Calculations on H interstitial in low-density amorphous InGaZnO4 (4.75 g/cm³) (realization no. 5 of the 168-atom cell) with HSE06 (relaxed in HSE06) (remark: a learned potential made the glass; the activation energy is too high, to judge by measurements) yield an effective long-range hopping barrier with the deepest site as energy zero, charge +1 of 1.59 eV.